Computed values

compound  symmetry  system  theory  result
SrPdGa3  Cmcm  -  r2SCAN  maximum first-shell Pd–neighbour separation r_max 2.562 Å
Hf1 Pd1 Si1  Pnma, orthorhombic  at a pressure of 10 GPa  PBE  maximum first-shell Pd–neighbour separation r_max 3.073 Å; volumetric change -5.158 %
Co1 Cu1 Fe1 Pd1  Pmmm, orthorhombic  (001) in-plane biaxial strain of +1.5%  PBEsol  maximum first-shell Pd–neighbour separation r_max 2.632 Å; out-of-plane strain normal to (001) -1.614 %
Zr2Pd5Zn5  Cm  -1.6% biaxial strain in the (001) plane  PBE  maximum first-shell Pd–neighbour separation r_max 3.104 Å; out-of-plane strain normal to (001) 1.735 %
Ge2 Pd1 Pt1  Pmn2_1, orthorhombic  -  PBE  maximum first-shell Pd–neighbour separation r_max 3.021 Å
Ge2 Ni3 Pd1 Si2  Pm, monoclinic  (010) in-plane biaxial strain of -0.75%  PBE  maximum first-shell Pd–neighbour separation r_max 2.890 Å; out-of-plane strain normal to (010) 0.911 %
Ni7 Pd1  P2/m, monoclinic  (001) in-plane biaxial strain of +1.5%  PBEsol  maximum first-shell Pd–neighbour separation r_max 2.555 Å; out-of-plane strain normal to (001) -0.986 %
RuPdGe2  P21  -1.2% biaxial strain in the (001) plane  PBE  maximum first-shell Pd–neighbour separation r_max 3.084 Å; out-of-plane strain normal to (001) 2.076 %